Calculations on the first transition state in the aqueous cleavage of the Si-Si bond of SiHF-Si on an edge of a ten-atom cage cut from silicon and capped with H, as on a (100) face (a cluster model of silicon) by HF with H3O⁺ (3 further explicit waters, etchant at 1 mol/L, its parts already together, associative path; at this point: Si-F forms and H transfer) with ωB97M-V/SMD//B3LYP-D4 yield a Si-Si WBO (bond to leaving group) of 0.96, a q_IAO(central Si) of 0.75 e, a net atomic charge of the leaving Si from IAO population analysis of 0.01 e and a Wiberg bond order of the Si–F bond being formed of 0.21.